Computed values

When the recoil ejection of Ge from the surface of bare Si0.5Ge0.5(100), with buckled dimers (p(2×2)) (kick 25° from the outward normal at a random open azimuth to the Ge atom, which has 2 Ge-Ge and 1 Ge-Si bonds to the surface and is outermost, 1.22 nm² cell at 0 K) is calculated with DFT-r2SCAN, the mean length of its Ge-Ge bonds to the surface (before the kick) is 2.54 Å and the pre-recoil Ge–Si bond distance between the kicked species and the surface is 2.46 angstrom.